amorphous In-Zn-O with In:Zn = 5:1, O atom (of a hydroxyl; neighbours Zn at 2.02 Å (which has 4 O), In at 2.18 Å (6 O), In at 2.37 Å (6 O); H at 0.992 Å; 0.99 Å from the defect) at interstitial H (charge +1; as a hydroxyl; nearest metals Zn at 2.4 Å, In at 2.6 Å, In at 2.7 Å, In at 3.0 Å and In at 3.1 Å) by r²SCAN with a full core hole (remark: such values missed their lab check; a learned potential made the glass) -> shift in the O K-edge absorption threshold with respect to the same atom without the defect 1.65 eV, O K-edge XAS spectral centroid relative to that of the same atom in the absence of the defect 1.08 eV